With r²SCAN+rVV10 with HSE06 band edges, we obtain for the LaBi(100) (Fm-3m)/CaHCl(001) (P4/nmm) interface (remark: this method failed a lab check: a barrier's change between two metals on one substrate) an n-SBH of 1.20 eV and a p-SBH of 3.72 eV.

With r²SCAN+rVV10 with HSE06 band edges, we obtain for the Fe4N(110) (Pm-3m)/YAlO3(001) (Pnma) interface (remark: this method failed a lab check: a barrier's change between two metals on one substrate) an n-SBH of 4.08 eV and a p-SBH of 3.27 eV.

With r²SCAN with HSE06 band edges, we obtain for TaSi2/AlGaAs2(001) (remark: this method failed a lab check: a barrier's change between two contacts on one III–V crystal; this method failed a lab check: a barrier's change between two nitrides or other such compounds on Si or Ge) an n-SBH of 0.806 eV and a p-SBH of 0.933 eV.

With r²SCAN+rVV10 with HSE06 band edges, we obtain for the W(110) (Im-3m)/BaZrO3(100) (Pm-3m) interface, coincidence cell 2 (remark: this method failed a lab check: a barrier's change between two metals on one substrate) an n-SBH of 1.18 eV and a p-SBH of 3.50 eV.

Calculations on the FeRh(100) (Pm-3m)/MgO(100) (Fm-3m) interface, coincidence cell 2 with r²SCAN+rVV10 with HSE06 band edges (remark: this method failed a lab check: a barrier's change between two metals on one substrate) yield an n-SBH of 3.17 eV and a p-SBH of 3.52 eV.

Calculations on the YZn(110) (Pm-3m)/GeTe(110) (Fm-3m) interface with r²SCAN+rVV10 with HSE06 band edges (remark: this method failed a lab check: a barrier's change between two metals on one substrate) yield an n-SBH of 0.644 eV and a p-SBH of -0.363 eV.

Calculations on the RuO2(101) (P42/mnm)/SrWO4(101) (I41/a) interface with r²SCAN+rVV10 with HSE06 band edges (remark: this method failed a lab check: a barrier's change between two metals on one substrate) yield an n-SBH of 2.96 eV and a p-SBH of 2.99 eV.

Calculations on CaSi on SiGe(001) with r²SCAN with HSE06 band edges yield an n-SBH of 0.706 eV and a p-SBH of 0.329 eV.

With r²SCAN+rVV10 with HSE06 band edges, we obtain for the Pt(111) (Fm-3m)/AlInN2(010) (Pmc21) [wurtzite (10-10)] interface (remark: this method failed a lab check: a barrier's change between two metals on one substrate) an n-SBH of 1.08 eV and a p-SBH of 1.43 eV.

With r²SCAN+rVV10 with HSE06 band edges, we obtain for the Tm(0001) (P63/mmc)/La2O2S(0001) (P-3m1) interface (remark: this method failed a lab check: a barrier's change between two metals on one substrate; 4f levels left out) an n-SBH of 0.451 eV and a p-SBH of 3.63 eV.

Calculations on the Mo(110)/CaTiO3(100) (orthorhombic perovskite type) interface with r²SCAN+rVV10 with HSE06 band edges yield an n-SBH of 0.102 eV.

Calculations on the MoB(001) (I41/amd)/SnF3(100) (Fm-3m) interface with r²SCAN+rVV10 with HSE06 band edges (remark: this method failed a lab check: a barrier's change between two metals on one substrate) yield an n-SBH of 0.720 eV and a p-SBH of 3.25 eV.